DFT results

Crystal & Symmetry & Method & net magnetic moment μ [μ_B/atom] \\
\hline
LiAcH$_{3}$ & Pm-3m, no. 221 & BEEF-vdW & 0.00 \\
InNb2S4 & R-3m & r2SCAN+rVV10 & 0.00 \\